Computed values

| Compound | System | Theory | Change in the cell's outward dipole (after the step, with any gaseous product gone, from the surface before the step) [e Å] |
|---|---|---|---|
| hydroxylated α-Al$_2$O$_3$(0001) with 15.3 bridging OH per nm² | reaction O-H* + BF3 → O-BF2* + HF (first ligand exchange), in-plane supercell area of 1.37 nm² | r2SCAN+rVV10 | -0.34 |